Calculated properties

MoCl5 adsorbed on a full inhibitor layer of butyl(dimethylamino)dimethylsilane (bound by SiMe2(nBu)(NMe2) + H* → SiC6H15* + C2H7N; 2.1 per nm²), less one molecule per cell, on a-SiO2 (4.1 OH/nm²) (surface cell area 1.45 nm²) was studied in optB88-vdW//r2SCAN+rVV10 (remark: not checked against measurements; one patch of a glass that a learned potential made; the slab has a lower form), where its E_ads of the molecule (negative = bound) equals -0.91 eV. Within r²SCAN, an O atom (bonded to 1 In and 2 Ga; 3.01 Å from the defect) at interstitial H (charge +1; as a hydroxyl; nearest metals Ga at 2.4 Å, Zn at 2.7 Å, Zn at 2.8 Å, Zn at 2.9 Å and Ga at 3.0 Å) in amorphous mixed oxide of indium, gallium and zinc in the atomic proportions 3:1:1 (remark: not checked against measurements; a learned potential made the glass; without the cell's charged background, about 0.2 eV higher per unit of positive charge; with the core hole its sign may differ) is found to have an O 1s binding energy shift in the initial-state approximation, relative to the O mean in the pristine film of 0.57 eV and an O 1s binding energy shift in the initial-state approximation, relative to the same atom without the defect of 0.13 eV. Within ωB97M(2)//PBE0-D3(BJ), the gas-phase reaction MgMe2 → MgMe + Me (remark: not checked against measurements) is found to have an enthalpy of bond dissociation at 298 K of 266.8 kJ/mol. Within DD-RSH-CAM, Rh at the Ta position in B-Ta2O5 (remark: less sure for a partly filled d or f shell; a charge may not be stable) is found to have an E(+/2+) - E_VBM of 1.52 eV and an E_CBM - E(+/2+) of 4.14 eV. Within PBEsol ΔSCF on r2SCAN+rVV10 geometries, a surface Si atom (bonded to 3 Si, and to I of the adsorbate; 0.3 Å below the adsorbate-free surface's top heavy atom; one of 4 alike) beside reacted SiI4 (split into I2Si (on Si) and 2 × I (on Si)) on clean Si(100)-p(2×2) with buckled dimers (surface coverage 0.85 nm⁻²) (remark: its lab check passed, but had no case like this; other products may be lower) is found to have a BE(Si 2p3/2) relative to E_vac of the surface prior to adsorption (single-line experimental calibration) of 104.93 eV and a Si 2p3/2 BE shift from the substrate signal of 0.59 eV. Ru(chd) adsorbed on Al-terminated RuAl(100) precovered with 9.3 Al per nm² (1.07 nm² cell, chd: 1,3-cyclohexadiene) was studied in RPBE//rev-vdW-DF2 (remark: the same calculation in rev-vdW-DF2 missed its lab check on clean surfaces), where its formation energy referenced to solid Ru and gas-phase CH4 and H2 equals 5.49 eV and its change in adsorption energy relative to the clean surface (positive = weaker binding) equals -1.30 eV. Sc at the In position in bixbyite In2O3 (In site, CN = 6 (O), d_avg = 2.19 Å, M = 1 μB (q = +1), 0 μB (q = 0)) was studied in HSE06 + one-dimensional multiphonon theory (remark: other routes probably dominate; such values missed their lab check badly, and real capture can be far faster), where its direct multiphonon-emission cross section for conduction-band electron capture at 300 K, q = +1 equals 1.3e-19 cm², its direct multiphonon-emission cross section for conduction-band electron capture at 150 K, q = +1 equals 1.1e-20 cm², its direct multiphonon-emission cross section for conduction-band electron capture at 450 K, q = +1 equals 7.3e-19 cm², its electron capture coefficient Cn at 300 K by direct multiphonon capture, initial charge state +1 equals 3.3e-12 cm³/s and its Ea of the electron capture cross section around 300 K, defect initially in charge state +1 equals 0.11 eV. Within DD-PBE0 on r2SCAN+rVV10 geometries, perovskite-type CaTiO3 with 1 Ti atom and 2 O atoms removed from a cell of 8 formula units (most stable of the configurations tested, unstressed, P1 space group) (remark: not checked against measurements) is found to have a calculated bandgap of 3.87 eV. the dissociation of SiBr2Cl2* into SiBrCl2* and Br* on Si-terminated hexagonal MoSi2(10-11) was studied in rev-vdW-DF2 (remark: not checked against measurements; the surface itself rearranges), where its reaction energy at infinite separation of the adsorbed species equals -0.97 eV. the abstraction Al(CH3)2Cl(g) + H(g) → Al(CH2)(CH3)Cl(g) + H2(g) was studied in PW6B95-D3(BJ)//ωB97X-D3(BJ), where its ΔrH(298 K) equals -18.7 kJ/mol. The reaction Ru(EtCp)2 → C14H17Ru* + H* (by C-H scission; Ru(EtCp)2 = bis(ethylcyclopentadienyl)ruthenium) at a full inhibitor layer of pyridine (bound by pyridine → C5H4N* + ½ H2; 4.6 per nm²), less one molecule per cell, on Mo (110), bare (surface cell area 1.54 nm², p = 10 Pa) was studied in transition-state theory on rev-vdW-DF2//r2SCAN+rVV10 (remark: not checked against measurements; assumes that the H is carried off; the inhibitors move aside, over an unknown barrier; with estimated vibrations), where its log10 of the net turnover frequency in s⁻¹ at 150 °C, neglecting competing reactions equals -2.3, its log10 of the net turnover frequency in s⁻¹ at 250 °C, neglecting competing reactions equals -2.1 and its log10 of the net turnover frequency in s⁻¹ at 350 °C, neglecting competing reactions equals -2.0. Within r2SCAN+rVV10, anatase TiO2:Mg,Ta (4 Mg and 8 Ta at Ti sites, 12-formula-unit cell) (lowest-energy configuration in the search, zero-stress geometry, symmetry P-1) (remark: not checked against measurements) is found to have an average distance from Ta to its bonded neighbors of 1.969 Å, an effective co-ordination number of tantalum of 5.7, an average distance from Mg to its bonded neighbors of 2.063 Å and an effective co-ordination number of magnesium of 5.8.